Compound  Space group  Case  Theory  Result  experimental value
cubic perovskite CsCaF3  Pm-3m, no. 221  -  r2SCAN meta-GGA  electronic permittivity 2.27; lowest optical vibration 94 cm⁻¹; top vibration frequency 454 cm⁻¹  -
Ca1 Sr1 Tl1  Pnma, no. 62  wavelength: 300, thickness: 10  PBEsol, from the optical spectrum  plasma energy of the free electrons 1.83 eV  -
Na1 P1 S2  C2/c, no. 15  -  r2SCAN meta-GGA  volume 24.0 Å³/atom  -
Al1 Ga1 Si4 Y3  P3m1, no. 156  -  DFT (PBEsol)  density 4.60 g/cm³; states at Fermi level 0.45 per eV per atom  -
Ba2 Bi1 Pt1  Fm-3m, no. 225  -  r2SCAN meta-GGA  net moment 0.10 μB/atom  -
Bi2 Os1 Sc3 Zr3  P-62m, no. 189  -  r2SCAN meta-GGA  energy of formation -0.51 eV/atom  -
antiperovskite Na3OCl  -  gap: HSE06  the Bethe-Salpeter equation (on r2SCAN's bands)  binding energy of the lowest singlet exciton by the Bethe-Salpeter equation 0.765 eV; height of the first bright exciton above the lowest singlet 0.000 meV; total oscillator strength of the first bright exciton 2.33 per nm³; best-polarised oscillator strength of the first bright exciton 2.3 per nm³  -
Bi2 S4 Sr3 Te2  R-3m, no. 166  -  Boltzmann equation in r2SCAN+rVV10  mean lattice thermal conductivity in r2SCAN with dispersion forces at 300 K 2.28 W/(m K)  -
Ag1 Ga1 Hg2 Te4  Pmn2_1, no. 31  -  r2SCAN with spin-orbit coupling  spin splitting at the valence edge in r2SCAN 3 meV; Rashba coefficient of the valence edge in r2SCAN 0.61 eV Å; share of the valence edge's spins on one axis in r2SCAN 81 %; overall share of the valence edge's spins on one axis in r2SCAN 73 %; spin splitting at the conduction edge in r2SCAN 6 meV  -
Al1 F4 Na1  R-3m, no. 166  -  r2SCAN meta-GGA  net moment 0.00 μB/atom  -
Br2 Cs1 In1  P4/mmm, no. 123  -  the Bethe-Salpeter equation (on r2SCAN's bands)  binding energy of the lowest singlet exciton by the Bethe-Salpeter equation 0.139 eV; height of the first bright exciton above the lowest singlet 0.000 meV; separation of the lowest singlet from the first that isn't dark 0.000 meV; total oscillator strength of the first bright exciton 0.20 per nm³; best-polarised oscillator strength of the first bright exciton 0.6 per nm³  -
Lu(BF4)F2  P-4m2  -  r2SCAN meta-GGA  energy of formation -3.61 eV/atom  -
O6 Pt1 Te1 Zn1  P312, no. 149  -  HSE06 hybrid DFT  net moment 0.00 μB/atom  -
YInS3  R-3  -  HSE06 hybrid DFT  theoretical band gap 2.82 eV  -
B3 MgS  -  -  r2SCAN+rVV10  static permittivity 6.2  MgS (rock salt, Fm-3m): static permittivity = 11
F6 Hg1 Ta1  C2/m, no. 12  -  HSE06 hybrid DFT  electronic permittivity 2.08; lowest optical vibration at Γ 15 cm⁻¹; highest vibration at Γ, with the longitudinal shift 713 cm⁻¹  -